First-principles data

| Crystal | Symmetry | Method | ΔEf [eV/atom] |
|---|---|---|---|
| trigonal SrBePH | P3m1 | DFT (r2SCAN) | -0.9 |